Task: estimate the HSE06 result for ZnMgSiGeP₄ in I-4, tetragonal (remark: doubtful).
Answer: average electron effective mass 0.56 mₑ

Task: estimate the PBEsol result for Zn₅Co₆Hf in Cmmm, orthorhombic.
Answer: bulk elastic modulus 186 GPa

Q: What does HISS give for the (10-10) surface of Nb2FeGa3 in P63/mmc (8.7 Å film) (remark: doubtful)?
A: The maximum atom-resolved spin moment is 2.782 μB.

Task: estimate the PBEsol result for SnGa₂ZnSr in Imm2, orthorhombic.
Answer: ΔH_f -0.39 eV per atom

Task: estimate the PBEsol result for a (110)-oriented Al₃Fe₄Mn surface in P4/mmm, tetragonal (d_slab = 4.0 Å).
Answer: work function 4.39 eV

Task: estimate the r²SCAN result for a neutral S vacancy (VS) (site 4 of 7) in Mo₃TiS₇Se in Pm, monoclinic (24-atom cell, chemical potentials of the pure elements) (remark: doubtful: it includes the strain energy of another functional's geometry).
Answer: E_form 1.69 eV

Task: estimate the BEEF-vdW result for Nb replacing Ti (NbTi) in ZnRhTi in P-3m1, trigonal (on 1 of 12 sublattice sites).
Answer: density of states within about 0.4 eV of the Fermi energy 0.625 states/eV per atom

Task: estimate the r²SCAN result for RaPtBr6 in R-3m (remark: doubtful).
Answer: average electron effective mass 0.41 mₑ

Q: What does r2SCAN+D3(BJ) give for a free-standing 2D crystal of ZrHf₄Se₁₀ in C2/m, monoclinic (layer count 2)?
A: The average distance from each atom to its closest neighbor is 2.665 Å, the distance between the outermost atomic planes is 9.334 Å and the mean spacing of neighbouring layers is 6.213 Å.

Task: estimate the PBEsol result for a (100)-cut slab of SnAg₃ (~9 Å slab cut parallel to the {11-20} planes of the hexagonal parent structure).
Answer: work function 4.34 eV

Q: What does PET-OMAD-S (machine-learned potential) give for AlNbHf₂ in Cmcm, orthorhombic?
A: The bulk elastic modulus is 116 GPa.

Q: What does r2SCAN+D3(BJ) give for O replacing F (OF) in Sr₃SeF₃ in R-3, rhombohedral (on 1 of 12 sublattice sites)?
A: The net magnetic moment of the simulation cell (spin only) is 1 μB and the maximum atom-resolved spin moment is 0.021 μB.

Task: estimate the PBEsol result for the (100) surface of Mn3Fe4 in I4mm (3.7 Å film) (remark: doubtful).
Answer: surface energy γ 3.35 J/m²

Q: What does HSE06 give for Fe2GaAl in P4/mmm?
A: The density of states within about 0.4 eV of the Fermi energy is 0.259 states/eV per atom, the spin polarization near E_F is -22.83 % and the maximum atom-resolved spin moment is 2.486 μB.

Q: What does HSE06 give for Se replacing Sn (SeSn) in chalcopyrite cadmium tin phosphide in I-42d, tetragonal (on 1 of 8 sublattice sites)?
A: The substitutional energy is 2.78 eV.

Q: What does r2SCAN+D3(BJ) give for the (110) surface of Cu2HgSiSe2Te2 in Fmm2 (5.9 Å film) (remark: doubtful: it includes the strain energy of another functional's geometry)?
A: The surface energy γ is 0.49 J/m².

Task: estimate the r2SCAN-L result for a neutral Te vacancy (site 1 of 5) in Zr2Pd3Te10 in P-1 (30-atom cell) (remark: doubtful: the average over energy may be far from the value at the Fermi level itself, and can even change the other way).
Answer: density of states within about 0.4 eV of the Fermi energy 0.476 states/eV per atom

Task: estimate the AM05 result for Mn₄MoV₅ in P4/mmm, tetragonal.
Answer: density of states within about 0.2 eV of the Fermi energy 0.601 states/eV per atom

Task: estimate the PET-OMat-S (machine-learned potential) result for Ca replacing Sr (CaSr) (site 1 of 2) in Ti₄Sr₃BaO₁₂ in P4/mmm, tetragonal (on 1 of 6 sublattice sites).
Answer: substitutional energy 0.35 eV

Q: What does r²SCAN give for Ir replacing Co (IrCo) in Ni₅CoFe₆ in P4/mmm, tetragonal (on 1 of 4 sublattice sites)?
A: The substitutional energy is -0.07 eV.

Task: estimate the r²SCAN result for a neutral Pd vacancy (VPd) (site 3 of 3) in Pd₄Ca₂Ge₃Si in P-4m2, tetragonal (30-site supercell).
Answer: density of states within about 0.4 eV of the Fermi energy 0.441 states/eV per atom

Q: What does r2SCAN+D3(BJ) give for PdRh₄Ti₅ in P4/mmm, tetragonal?
A: The V/N is 14.6 A^3/atom.

Q: What does PET-OMAD-S (machine-learned potential) give for the (11-20) surface of Sr2AsI in R-3m (18.2 Å film)?
A: The surface energy γ is 0.62 J/m².

Task: estimate the HSE06 result for a (001)-oriented Al₂Ni₂Co surface in I4/mmm, tetragonal (d_slab = 7.2 Å) (remark: doubtful: it includes the strain energy of another functional's geometry).
Answer: surface energy γ 2.22 J/m²

Q: What does PBEsol give for BaTeSe₂ in P4mm, tetragonal (remark: doubtful: the k-mesh, or the interpolation on it, may be too coarse)?
A: The density of states within about 0.4 eV of the Fermi energy is 0.133 states/eV per atom.

Task: estimate the rev-vdW-DF2 result for a neutral Au-on-Zn antisite (5-fold site) in Ba2Au4Zn3Ga in P-4m2 (30-atom cell, from the pure elements) (remark: doubtful: it includes the strain energy of another functional's geometry).
Answer: E_form 0.07 eV

Task: estimate the HSE06 result for a (110)-oriented Zr₅C₂N₃ surface in I4/mmm, tetragonal (d_slab = 9.2 Å).
Answer: work function 2.50 eV

Task: estimate the WC result for a neutral P vacancy (VP) in AuSrP in Pmmm, orthorhombic (24-site supercell).
Answer: density of states within about 0.4 eV of the Fermi energy 0.251 states/eV per atom

Task: estimate the rev-vdW-DF2 result for PdLaP in P6₃/mmc, hexagonal (remark: doubtful).
Answer: density of states within about 0.4 eV of the Fermi energy 0.383 states/eV per atom

Task: estimate the r²SCAN result for Ta₂Hf₂C₃ in C2/m, monoclinic.
Answer: lattice parameter along the a axis 10.82 Å, cell parameter along the b axis 3.225 Å, cell length c 5.485 Å, theoretical density 13.48 g/cm³, average distance from each atom to its closest neighbor 2.192 Å and ∠(a, c) of the conventional cell 103.8 degrees

Q: What does r²SCAN give for a neutral Ni vacancy (VNi) (site 1 of 3) in CuNi₄Ca₂Ge₃ in P-4m2, tetragonal (30-site supercell)?
A: The average outward displacement of the defect's nearest neighbors is -0.088 Å and the maximum change in position of a host atom is 0.170 Å.

Q: What does PBEsol give for Hg₃S₂Se in Cc, monoclinic?
A: The V/N is 26.5 A^3/atom.